{"compound": "free-standing rutile (P42/mnm) SnO2(001) slab with 16 cation layers", "system": "bare surfaces", "method": "r2SCAN+rVV10", "remark": "not checked against measurements", "average Bader charge per cation in cation layer 1 from each surface, both sides averaged [e]": 2.35, "average Bader charge per cation in cation layer 2 from each surface, both sides averaged [e]": 2.58, "average Bader charge per cation in cation layer 3 from each surface, both sides averaged [e]": 2.60, "average Bader charge per cation in cation layer 4 from each surface, both sides averaged [e]": 2.60, "average Bader charge per cation in cation layer 5 from each surface, both sides averaged [e]": 2.60, "average Bader charge per cation in cation layer 6 from each surface, both sides averaged [e]": 2.60}
{"compound": "substrate-free Hf0.5Zr0.5O2 film with a thickness of 7 cation layers, cut parallel to the (101) plane of the polar Pca21 crystal", "system": "[001] polar axis, Hf and Zr on alternating atomic planes, pristine surfaces", "method": "r2SCAN+rVV10", "remark": "not checked against measurements", "average cation Bader charge in cation layer 1 (counted from the positive polar surface) [e]": 2.57, "average cation Bader charge in cation layer 2 (counted from the positive polar surface) [e]": 2.65, "average cation Bader charge in cation layer 3 (counted from the positive polar surface) [e]": 2.67, "average cation Bader charge in cation layer 4 (counted from the positive polar surface) [e]": 2.67, "average cation Bader charge in cation layer 5 (counted from the positive polar surface) [e]": 2.68, "average cation Bader charge in cation layer 6 (counted from the positive polar surface) [e]": 2.66}
{"compound": "substrate-free ZrO2 film with a thickness of 8 cation layers, cut parallel to the (011) plane of the polar Pca21 crystal", "system": "[001] polar axis, fluorine replacing oxygen 2 for 1, 1 O replaced per 38 Å² on each face, face polarity from the unrelaxed cut", "method": "r2SCAN+rVV10", "remark": "not checked against measurements; the film left that phase as it relaxed, and what it became depends on the search", "average cation Bader charge in cation layer 1 (counted from the positive polar surface) [e]": 2.66, "average cation Bader charge in cation layer 2 (counted from the positive polar surface) [e]": 2.69, "average cation Bader charge in cation layer 3 (counted from the positive polar surface) [e]": 2.68, "average cation Bader charge in cation layer 4 (counted from the positive polar surface) [e]": 2.68, "average cation Bader charge in cation layer 5 (counted from the positive polar surface) [e]": 2.69, "average cation Bader charge in cation layer 6 (counted from the positive polar surface) [e]": 2.68}
{"compound": "a free-standing (112) film of 8 cation layers cut from tetragonal (P42/nmc) HfO2", "system": "indexed on a 3.6 × 3.6 × 5.2 Å cell, with 3 HCl taken up on each face per 36 Å² cell", "method": "r2SCAN+rVV10", "remark": "not checked against measurements; it may have no barrier to the lower form; only metastable", "average Bader charge per cation in cation layer 1 from each surface, both sides averaged [e]": 2.63, "average Bader charge per cation in cation layer 2 from each surface, both sides averaged [e]": 2.64, "average Bader charge per cation in cation layer 3 from each surface, both sides averaged [e]": 2.69, "average Bader charge per cation in cation layer 4 from each surface, both sides averaged [e]": 2.67}